DFT results

PET-MAD-S 1.6 (machine-learned potential) predicts that tetragonal Sc5N4P (space group I4/m, No. 87) has an enthalpy of formation of -1.93 eV per atom. PET-OMat-S (machine-learned potential) gives hexagonal BaTaIr6Si4 (space group P6/mmm, No. 191) an enthalpy of formation of -0.39 eV per atom. DFT-LDA predicts that Sr2ScNbO6 (space group P4/mmm) (remark: doubtful: it includes the strain energy of another functional's geometry) has an enthalpy of formation of -3.64 eV per atom. DFT (PBEsol) gives orthorhombic Sr2ZrSnO6 (space group Pmm2, No. 25) an enthalpy of formation of -2.85 eV per atom. vdW-DF predicts that orthorhombic TiVO4 (space group Imm2, No. 44) has an enthalpy of formation of -2.98 eV per atom. SevenNet-l3i5 (machine-learned potential) gives rhombohedral Sc3GaO6 (space group R3, No. 146) an enthalpy of formation of -3.07 eV per atom. r²SCAN+rVV10 gives tetragonal CoCuAl2 (space group P4/mmm, No. 123) an enthalpy of formation of -0.38 eV per atom. DFT (PBE) predicts that Pd3Cu3Si2 (space group Pmmm) (remark: doubtful: it includes the strain energy of another functional's geometry) has an enthalpy of formation of -0.25 eV per atom. PET-OMat-S (machine-learned potential) gives orthorhombic Co3NiTi2 (space group Amm2, No. 38) an enthalpy of formation of -0.28 eV per atom. DFT (PBE) predicts that ScBN2 (space group P4/mmm) has an enthalpy of formation of 0.12 eV per atom. PET-OMat-S (machine-learned potential) predicts that rhombohedral WCu (space group R-3m, No. 166) has an enthalpy of formation of 0.41 eV per atom. DFT (PBEsol) gives cubic ScLiSn (space group F-43m, No. 216) an enthalpy of formation of -0.39 eV per atom. DFT (PBEsol) predicts that an ultrathin sheet of In4AlGaTe6 has an enthalpy of formation of -0.27 eV per atom. PBE+D3(BJ) gives tetragonal CdSn3Zn2O6 (space group P4mm, No. 99) an enthalpy of formation of -1.11 eV per atom. DFT (PBE) gives monoclinic HfZr2Nb2N5 (space group Cm, No. 8) (remark: doubtful: it includes the strain energy of another functional's geometry) an enthalpy of formation of -1.64 eV per atom. RPBE gives W2GeSi3 (space group C2/m) (remark: doubtful: it includes the strain energy of another functional's geometry) an enthalpy of formation of -0.15 eV per atom. DFT-LDA predicts that orthorhombic HfCoPtSi2 (space group Cmme, No. 67) (remark: doubtful: it includes the strain energy of another functional's geometry) has an enthalpy of formation of -0.81 eV per atom. SCAN gives hexagonal BaSrZr2Te6 (space group P-6m2, No. 187) (remark: doubtful: it includes the strain energy of another functional's geometry) an enthalpy of formation of -1.22 eV per atom. DFT-LDA predicts that Nb2S5 (space group Pbam) (remark: doubtful: it includes the strain energy of another functional's geometry) has an enthalpy of formation of -0.69 eV per atom. MACE-MPA-0 (machine-learned potential) gives trigonal Na2PtC2 (space group P-3m1, No. 164) an enthalpy of formation of -0.12 eV per atom. PW91 predicts that Li3PTe4 (space group I-42m) (remark: doubtful: it includes the strain energy of another functional's geometry) has an enthalpy of formation of -0.49 eV per atom. DFT (PBEsol) predicts that Pb3SnTi2O9 (space group Cmmm) has an enthalpy of formation of -2.05 eV per atom. PET-OMat-S (machine-learned potential) gives tetragonal MoP (space group I41md, No. 109) an enthalpy of formation of -0.64 eV per atom. r2SCAN meta-GGA predicts that Sr2NbTiO6 (space group P4/mmm) (remark: doubtful: it includes the strain energy of another functional's geometry) has an enthalpy of formation of -3.24 eV per atom. DFT (PBEsol) gives LiIn3 (space group Pm-3m) an enthalpy of formation of -0.17 eV per atom. r2SCAN meta-GGA predicts that trigonal TiReS3Te (space group P3m1, No. 156) (remark: doubtful: it includes the strain energy of another functional's geometry) has an enthalpy of formation of -0.64 eV per atom. PET-MAD-S 1.6 (machine-learned potential) gives monoclinic ZrWN (space group Cm, No. 8) an enthalpy of formation of -0.82 eV per atom. DFT (PBEsol) gives orthorhombic TiCrB3 (space group Cmcm, No. 63) an enthalpy of formation of -0.62 eV per atom. PET-OMat-S (machine-learned potential) gives KTiSe2 (space group R3m) an enthalpy of formation of -1.18 eV per atom. DFT (PBEsol) predicts that cubic Nb6AlAs (space group Pm-3, No. 200) has an enthalpy of formation of -0.31 eV per atom. PET-OMat-S (machine-learned potential) predicts that monoclinic FeCo2NiB4 (space group Pm, No. 6) has an enthalpy of formation of -0.34 eV per atom. DFT (PBEsol) gives orthorhombic InGaAlSb3 (space group Imm2, No. 44) an enthalpy of formation of -0.09 eV per atom.